Computed values

Ba2ErCl7 in P21/c, (010) surface, ending in Cl over Ba, from the bulk band edges | r²SCAN+rVV10 (remark: 4f levels left out) | IP 7.2 eV
rhombohedral Ba3SrIrO6(02-21) slab in R-3c, #167, outermost layer O, subsurface O, BaSrO (out of BaSrO2) and O, from the bulk band edges | HSE06 | IP 3.7 eV